- thermal ALD of tungsten films on W(110) from WBr5, with Si2H6 as the second reactant, doses: 10 Pa for 2 s then 100 Pa for 10 s, with 5 s purges: a mean-field microkinetic model on rev-vdW-DF2 (worse than guessing on published processes) (remark: this model missed its lab check; rests on which adsorbates are assumed to crowd each other; the film may be impure; by-products leave only because the model's crowding weakens their binding) highest temperature of the ALD window, scanned from 50 to 400 °C 400 °C
- ALD cycle of NiCp(NO) then O$_2$ depositing Ni thermally on Ni(111), doses: 10 Pa for 2 s then 100 Pa for 10 s, with 5 s purges: a mean-field microkinetic model on rev-vdW-DF2 (worse than guessing on published processes) (remark: this model missed its lab check; the growth of metal is probably false, as such processes give oxides; may miss an oxide, with no Hubbard U; the model has no sink for the precursor's carbon, so any that stays limits growth; no sign that the precursor is stable; saturation is unsure, as dense layers rebuild the surface; the precursor may go on decomposing, so the real window may end far lower; the film may be impure) highest temperature of the ALD window, scanned from 50 to 400 °C 400 °C